Computed values

optB88-vdW on rev-vdW-DF2 geometries gives an ordered monolayer of the alcohol C18H38O (R-OH → RO* + ½ H2, R = octadecyl) on bare Ir(111) substrate (remark: this kind of calculation missed its lab check) a grafting density σ with minimum energy per molecule (σ = 3.93, 4.49 or 5.24) of 3.93 molecules/nm². BEEF-vdW on rev-vdW-DF2 geometries gives an ordered monolayer of the amine C4H11N (R-NH2 → RNH2*, R = butyl) on uncovered (0001) surface of the hexagonal phase of La2O3 (remark: this kind of calculation missed its lab check) a grafting density σ with minimum energy per molecule (σ = 2.99, 3.74 or 4.99) of 2.99 molecules/nm². BEEF-vdW on rev-vdW-DF2 geometries predicts that an ordered monolayer of the phosphonic acid C18H39O3P (R-PO(OH)2 → RPO3H* + ½ H2, R = octadecyl) on bare Al(111) substrate (remark: this kind of calculation missed its lab check) has a grafting density σ with minimum energy per molecule (σ = 3.63, 4.15 or 4.84) of 3.63 molecules/nm². rev-vdW-DF2 gives an ordered monolayer of the phosphonic acid C6H7O3P (R-PO(OH)2 → RPO3H* + ½ H2, R = phenyl) on bare Re(0001) substrate (remark: this kind of calculation missed its lab check) a grafting density σ with minimum energy per molecule (σ = 3.81, 4.36 or 5.08) of 5.08 molecules/nm². BEEF-vdW on rev-vdW-DF2 geometries gives an ordered monolayer of the phosphonic acid C6H2F5O3P (R-PO(OH)2 → RPO3H* + H*, R = pentafluorophenyl, H* on a surface anion) on bare monoclinic HfO2(001) (remark: this kind of calculation missed its lab check; at one density or more, protons moved, so the layer isn't quite the equation's product; at one density or more, includes a rearrangement of the surface; at one density or more, the reference surface relaxed to a lower form) a grafting density σ with minimum energy per molecule (σ = 1.9, 2.53 or 3.79) of 1.90 molecules/nm². r2SCAN+rVV10 on rev-vdW-DF2 geometries predicts that an ordered monolayer of the thiol C18H38S (R-SH → RS* + ½ H2, R = octadecyl) on bare Ni(111) (remark: this kind of calculation missed its lab check) has a grafting density σ with minimum energy per molecule (σ = 3.85, 4.81 or 5.5) of 5.50 molecules/nm². rev-vdW-DF2 gives an ordered monolayer of the carboxylic acid C9H18O2 (R-COOH → RCOO* + H*, R = octyl, H* on a surface anion) on bare rutile GeO2(110) (remark: this kind of calculation missed its lab check; sensitive to the slab's thickness; at one density or more, protons moved, so the layer isn't quite the equation's product) a grafting density σ with minimum energy per molecule (σ = 2.8, 3.74 or 4.2) of 3.74 molecules/nm². rev-vdW-DF2 predicts that an ordered monolayer of the carboxylic acid C5H10O2 (R-COOH → RCOO* + ½ H2, R = butyl) on bare Pd(111) substrate (remark: this kind of calculation missed its lab check; r2SCAN+rVV10's magnetism here may be an artefact) has a grafting density σ with minimum energy per molecule (σ = 3.81, 4.36 or 5.09) of 4.36 molecules/nm².